Computed values

F-43m AlP host with tin incorporated at 1.56% of the aluminum lattice positions (3.8×10²⁰ cm⁻³), regularly spaced neutral dopants, constrained to the pristine r2SCAN cell, no SO coupling by TASK on r2SCAN geometries (remark: not checked against measurements) => Fermi level position above the CBM (pristine host, same electron density, compensating jellium) 0.247 eV